Formula & Symmetry & System & Functional & Remark & Result \\
\hline
AlPt & No. 198 & freestanding nanowire (growth direction [111], diameter 0.59 nm), 16 atoms/cell, cell formula Al$_8$Pt$_8$, 300 K, I ∥ wire axis & r2SCAN meta-GGA & not checked against measurements; partly reconstructed from the ideal cut & ballistic conductance (Fermi level shifted by -0.2 eV) 1.00 G₀; ballistic conductance (Fermi level shifted by -0.1 eV) 0.980 G₀; ballistic conductance (Fermi level shifted by +0.1 eV) 1.09 G₀; ballistic conductance (Fermi level shifted by +0.2 eV) 1.56 G₀ \\
interstitial B segregated to the tetragonal MoSi$_2$(110)/TiN(111) interface with Ti termination of the TiN & - & 1 solute per 0.71 nm², 4:9 surface unit cell match, twist angle 0.1°, TiN strain 0.9% and 0.6% & DFT (PBEsol) & the same calculation in r2SCAN missed its lab check; an idealized interface, with no sites tried inside the TiN; the conductor would break within itself first & Rice-Wang change in the work of separation per solute atom (negative if embrittling) (solute on the TiN fracture surface) 0.31 eV \\
(101) surface of α-cristobalite SiO$_2$ with a single-silanol density of 4.9 nm⁻² & - & etch step (*O)3Si(CH3) + HF(g) → (*O)3SiF + CH4(g) (HF replacing CH3), lateral cell size: 1.63 nm² & r²SCAN+rVV10 & - & theoretical gap of the thin slab with its surface states (before the step) 6.63 eV; theoretical gap of the thin slab with its surface states (at the transition state) 6.51 eV; theoretical gap of the thin slab with its surface states (after the step, with any gaseous product gone) 6.61 eV \\
breakup of surface-bound SiBr$_2$I into surface-bound SiBrI and Br fragments on (021)-oriented, Si-terminated C49 TiSi$_2$ (crystal axes chosen so that a < c < b) & - & - & rev-vdW-DF2 & this method missed its lab check; the surface itself rearranges; a bond is so stretched that an adsorbate may be little more than its pieces; the barrier may be far too high, as the path may not begin at the reactant's lowest pose & activation barrier from the adsorbed reactant 0.70 eV \\